Calculated properties

Within r2SCAN on r2SCAN+rVV10 geometries, a C atom (in C3H6O; bonded to O and 2 C, and to O of the surface) of reacted acetone (inserted into a surface Si-O bond) on dried amorphous SiO2 surface with strained, exposed Si and a free OH density of 1.4 nm⁻² (θ = 0.69 nm⁻²) (remark: one small patch, and a learned potential made the glass; the surface is metastable, as it has a lower form; other products may be lower) is found to have a Bader charge of C (ground state) of 1.02 e, a Bader charge of C (with the core hole, counting its charge) of -0.05 e and an adsorbate's gain of Bader electrons with the core hole (which overstates the charge transfer) of 0.61.